HSE06 hybrid DFT gives Au at the Si site with added H near the interface of a HfO2/SiO2 bilayer on Si0.75Ge0.25(001) strained to match Si (3.0 Å from interface 1 into the Si0.75Ge0.25, whose upper (001) face abuts SiO2) (remark: one site in one model; not checked against measurements) a (0/-1) charge transition level above the VBM of Si0.75Ge0.25 of 0.53 eV. HSE06 hybrid DFT gives a silicon vacancy near the interface between SiO2 and Si0.75Ge0.25(001) strained to the Si lattice (0.9 Å deep in Si0.75Ge0.25, measured from interface 1) (remark: one site in one model; one charge is only metastable; the defect moves or rebonds away from this site; includes a wider rearrangement of the stack; its rebonding leaves an atom further out short of a bond; this method missed its lab check) a (-1/-2) charge transition level above the VBM of Si0.75Ge0.25 of 1.06 eV. r2SCAN meta-GGA gives Au on Si's site near the interface of pseudomorphic Si0.75Ge0.25 on Si(001) (2.0 Å into the Si from interface 1, at a site bonded to 4 Si) (remark: one site in one model) a (0/-1) charge transition level above the VBM of Si0.75Ge0.25 of 0.22 eV.